DFT results

compound; space group; case; method; remark; overall reaction energy per removed atom [eV]
fivefold site of GaF3(01-12); -; reaction Ga* + 3 F* + 3 NH3(g) → Ga vacancy + Ga(NH2)3(g) + 3 HF(g) at a top Ga atom (originally bonded to 5 F), periodic surface cell, 2.01 nm² in area; r2SCAN+rVV10; this method missed its lab check on which materials etch; 6.20
YF3(010) with one added YF3 unit; -; reaction Y* + 3 F* + Sn(acac)2(g) → YF2(acac)(g) + SnF(acac)(g) at the added Y atom (originally bonded to 6 F), 1.66 nm² cell; HSE06-D3(BJ)//r2SCAN+rVV10; r2SCAN+rVV10 missed its lab check on which materials etch; 2.24
MgF2(110) facet; -; reaction Mg* + 2 F* + 2 Htfac(g) → Mg vacancy + Mg(tfac)2(g) + 2 HF(g) (tfac = trifluoroacetylacetonate) at a top Mg atom (originally bonded to 5 F), periodic surface cell, 1.58 nm² in area; ωB97M-V//r2SCAN+rVV10; r2SCAN+rVV10 missed its lab check on which materials etch; 4.21
solid MnCl2; R-3m; etch reaction MnCl2(s) + CNCH3(g) → MnCl2(CNCH3)(g); ωB97M-V//r2SCAN+rVV10; only r2SCAN+rVV10 has a lab check's verdict; 1.54
solid CuCl; F-43m; etch reaction CuCl(s) + NMe3(g) → CuCl(NMe3)(g); HSE06-D3(BJ)//r2SCAN+rVV10; only r2SCAN+rVV10 has a lab check's verdict; 0.71
solid SnF4; I4/mmm; etch reaction SnF4(s) + 3 Htfac(g) → SnF(tfac)3(g) + 3 HF(g) (tfac = trifluoroacetylacetonate); rev-vdW-DF2//r2SCAN+rVV10; only r2SCAN+rVV10 has a lab check's verdict; 1.36
solid NiF2; P42/mnm; etch reaction NiF2(s) + C2H6(g) → NiF(C2H5)(g) + HF(g); rev-vdW-DF2//r2SCAN+rVV10; "only r2SCAN+rVV10 has a lab check's verdict; another spin state is close in energy"; 3.04
solid InF3; R-3c; etch reaction InF3(s) + 2 N2H4(g) → InF3(N2H4)2(g); RPBE//r2SCAN+rVV10; only r2SCAN+rVV10 has a lab check's verdict; -0.06